Compound & Space group & Theory & Result & measured \\
\hline
In3B2N5 & R3m & GGA-PBE & theoretical band gap 0.41 eV & - \\
VO2 & P3121 & GGA-PBE & formation energy -2.36 eV/atom & VO2 (α): formation enthalpy = -715.5 kJ/mol (298 K) \\